First-principles data

crystal & method & remark & per-path rate constant for adatom exchange with a surface atom at 25 °C [s⁻¹] & per-path rate constant for adatom exchange with a surface atom at 100 °C [s⁻¹] & per-path rate constant for adatom exchange with a surface atom at 250 °C [s⁻¹] & per-path rate constant for adatom exchange with a surface atom at 400 °C [s⁻¹] \\
\hline
single Ni atom adsorbed on Al(111) at a biaxial strain of −3% & transition-state theory on RPBE with r2SCAN+rVV10's prefactor & not checked against measurements; the prefactor is assumed, and may be tenfold off & 78000 & 2.6e+06 & 1.4e+08 & 1.3e+09 \\
a single W adatom on Cu(111) with Ni in a quarter of its top layer & transition-state theory on PBEsol with r2SCAN+rVV10's prefactor & not checked against measurements; the added element's arrangement is assumed; the prefactor is assumed, and may be tenfold off & 4.3e-05 & 0.093 & 590 & 76000 \\